Simulation summary

Task: estimate the HSE06 with spin-orbit coupling result for hexagonal NbAgSe₂ (P6₃/mmc).
Answer: ΔE_g (smallest vertical gap minus band gap, HSE06 with SOC) 0.55 eV and decrease in the HSE06 bandgap on including SOC 0.01 eV

Task: estimate the HSE06 with spin-orbit coupling result for monoclinic Ag₂SeI₆ (C2/m).
Answer: ΔE_g (smallest vertical gap minus band gap, HSE06 with SOC) 0.00 eV and decrease in the HSE06 bandgap on including SOC 0.06 eV

Task: estimate the HSE06 with spin-orbit coupling result for monoclinic CuRbH₂ (C2/c).
Answer: ΔE_g (smallest vertical gap minus band gap, HSE06 with SOC) 0.18 eV and decrease in the HSE06 bandgap on including SOC 0.00 eV

Q: What does HSE06 with spin-orbit coupling give for NaAuTe (Cmme)?
A: The ΔE_g (smallest vertical gap minus band gap, HSE06 with SOC) is 0.73 eV and the decrease in the HSE06 bandgap on including SOC is 0.09 eV.

Task: estimate the HSE06 with spin-orbit coupling result for cubic NbTl₃Se₄ (I4̄3m).
Answer: ΔE_g (smallest vertical gap minus band gap, HSE06 with SOC) 0.17 eV and decrease in the HSE06 bandgap on including SOC 0.36 eV